{"compound": "bare Cu(111)", "system": "ordered monolayer of the alkyne C20H38 (R-C≡CH → RCC* + ½ H2, R = octadecyl), 3.64 molecules per nm², 1 per cell", "method": "rev-vdW-DF2", "remark": "this kind of calculation missed its lab check; such tilts were far too large", "tilt of the tails from the surface normal [degrees]": 51}